First-principles data

crystal & space group & system & functional & remark & result & observed \\
\hline
NiFe2B2 & #127 & - & HISS & - & DOS within ~0.2 eV of EF 0.218 states/eV per atom; spin polarization around the Fermi energy -30.09 %; highest spin magnetic moment among all atomic sites 2.763 μB & - \\
copper zinc silicon selenide & #31 & P = 2 GPa & HSE12 & - & energy at which optical absorption first reaches 10 per micrometre 3.612 eV; optical reflectivity at a wavelength of 589 nm 22.24 %; RI at 589 nm 2.785; extinction coefficient at 589 nm 0.001; RI at 193 nm 2.663; extinction coefficient at 193 nm 1.511 & - \\
CrCsTe2 & #160 & (0001) biaxial strain, ε = +0.5% & DFT (r2SCAN) & - & magnetic moment 0.75 μB/atom & - \\
Ag3Co4Ru & #47 & - & MACE-MPA-0 (machine-learned potential) & - & volume 14.0 Å^3/atom & - \\
CdAg2SiS2Se2 & #5 & under uniaxial strain of -1.6% in the [010] direction & DFT-PBEsol & - & volume 23.1 Å^3/atom & - \\
BiZnAg & #12 & (010) biaxial strain, ε = -1.2% & r²SCAN+SOC & - & DOS within ~0.2 eV of EF 0.281 states/eV per atom & - \\
MnLaNP & #129 & spins antiparallel between neighbouring (110) planes & DFT (r2SCAN) & - & volume 15.0 Å^3/atom & - \\
Zr3Co4Ge2Si2 & Immm & - & DFT-PBEsol & without LO-TO splitting & highest-frequency Γ mode without LO–TO splitting 423 1/cm & - \\
TiW3S6Se2 & R-3m & - & DFT-PBEsol & - & enthalpy of formation -0.67 eV atom⁻¹ & - \\
W3TaSi8 & #12 & +3.6% shear deformation between [001] and [010] & DFT (r2SCAN) & - & mean NN distance 2.592 Å; smallest first-neighbour distance of tantalum 2.614 Å; distance from tantalum to the furthest atom in its first coordination sphere 2.672 Å & - \\
CuLi2NiO4 & #10 & - & PBEsol+SOC & - & magnetic moment 0.32 μB/atom & - \\
GaAl4N4As & #119 & under uniaxial strain of +3% in the [001] direction & DFT (r2SCAN) & - & extinction coefficient at 589 nm 0.209; RI at 193 nm 2.515 & - \\
PdTiS2 & #187 & - & hybrid DFT (HSE06) & - & elastic stiffness coefficient c13 58.86 GPa; elastic stiffness coefficient c33 395.6 GPa; elastic stiffness coefficient c44 14.35 GPa; polycrystalline Poisson's ratio ν (Hill average) 0.350; polycrystalline longitudinal elastic wave velocity vl 5.280 km s⁻¹; shear sound speed (polycrystalline) 2.536 km s⁻¹ & - \\
ordered AlP0.5As0.5 & #31 & - & hybrid DFT (HSE06) & - & theoretical band gap 2.33 eV & - \\
Ni6Sc2B & #225 & - & DFT-PBEsol & - & DOS within ~0.2 eV of EF 0.699 states/eV per atom; elastic stiffness coefficient c11 238.6 GPa; elastic stiffness coefficient c12 150.8 GPa; elastic stiffness coefficient c44 -17.24 GPa & - \\
InMnZr2 & #123 & - & DFT-PBEsol & - & shear sound speed (polycrystalline) 2.182 km s⁻¹; ΘD (elastic) 275.9 K & - \\
Sn2HfTe6 & #12 & under uniaxial strain of -0.5% in the [001] direction & r²SCAN+D3(BJ) & - & volume 32.2 Å^3/atom & - \\
Al2AgCuTe4 & #1 & (001) biaxial strain, ε = +3% & hybrid DFT (HSE06) & - & theoretical band gap 0.71 eV & - \\
AgNiCo & #156 & - & EAM (force field) & - & B0 135 GPa & - \\
La2InO2 & I4/mmm & - & DFT-PBEsol & - & DOS within ~0.2 eV of EF 0.970 states/eV per atom & - \\
Hg2Mg5S7 & I-4m2 & - & DD-r²SCANH+SOC & - & theoretical band gap 2.69 eV & - \\
xenon & #194 & - & evGW0@r²SCAN & - & theoretical band gap 10.14 eV & Xe (solid): band gap = 9.28 eV (ionization to conduction band bottom) \\
NiCoTi2Si2 & #160 & (0001) biaxial strain, ε = +1% & hybrid DFT (HSE06) & doubtful: the average over energy may be far from the value at the Fermi level itself, and can even change the other way & DOS within ~0.2 eV of EF 0.519 states/eV per atom & - \\
AgRbSiH6 & #149 & - & DFT (r2SCAN) & without LO-TO splitting & highest-frequency Γ mode without LO–TO splitting 1769 1/cm & - \\